According to MACE-MPA-0 (machine-learned potential), Y3As2PO12 [C222] (remark: doubtful: the cell and its end members may not have kept one structure) has an alloy formation enthalpy from the P6222 parent compounds YPO4 and YAsO4 of 2.126 meV atom⁻¹.